First-principles data

Calculations on the gas-phase dissociation IrCp(C2H4)(CO) → Ir(C2H4)(CO) + Cp with PBE0-D3(BJ)//ωB97X-D3(BJ) (remark: not checked against measurements) yield a bond dissociation energy D_0 of 4.16 eV.